FeCo2PdN in P4/mmm, +1.12% shear strain between [110] and [001]
functional: LDA+SOC
magnetic moment per atom: 1.16 μ_B/atom

Ge2Te5 in C2/m
functional: HSE
calculated direct band gap: 0.357 eV
hole conductivity effective mass (directional harmonic mean): 0.056 m_0